Computed values

Q: What does r²SCAN give for the Pd₂Pt₅Zr(101) surface (space group I4/mmm) (outermost layer a half layer of Pt, subsurface Pt and Pd)?
A: The E_vac − E_F is 5.1 eV.

Q: What does r²SCAN+rVV10 with HSE06 band edges give for a fluorine substitutional on sulfur (F_S) in ordered W₀.₅Mo₀.₅S₂ (space group P-3m1) (Wyckoff position 2d (1/3, 2/3, 0.31), most favorable growth conditions for the defect)?
A: The defect formation energy E^f for a mid-gap Fermi level is 1.41 eV.